In the lab, unstrained PbS (Fm-3m) shows a band gap of 0.4 eV (298 K). GW (G0W0@LDA) gives galena (lead monosulfide) (uniaxial [110] strain of +4.5%) a computed band gap of 0.61 eV.

optB88-vdW predicts that ZnNi4La (space group P-6m2) (remark: doubtful: it includes the strain energy of another functional's geometry) has an energy of formation of -0.36 eV/atom.

DFT (r2SCAN) gives Ga2PAs (space group P-4m2) (-0.5% biaxial strain in the (100) plane) an energy relative to the unstrained cell of 0.602 meV/atom and a mean in-plane stress, positive in tension of -0.905 GPa.

PET-MAD-S 1.6 (machine-learned potential) predicts that SnSi3C4 (space group P3m1) ((0001) in-plane biaxial strain of +1.5%) has a volume of 12.1 Å³/atom.